First-principles data

compound & system & functional & remark & result \\
\hline
cubic zinc sulphide & H at an interstitial site (Hᵢ), net magnetization 0 μB (q = +1), 1 μB (q = 0) & r²SCAN & one charge is never the lowest (negative U) & total mass-weighted distortion ΔQ (+1/0) 7.58 amu^½ Å; maximum atomic displacement between charge states +1 and 0 2.27 Å \\
amorphous In-Ga oxide (In:Ga = 1:1) & O atom (bonded to 2 In and 1 Ga at 1.84 to 2.24 Å), defect-free, quenched sample 6 & HSE06 on r2SCAN geometries & such values missed their lab check; a learned potential made the glass & ¹⁷O quadrupolar coupling constant C_Q 4.76 MHz \\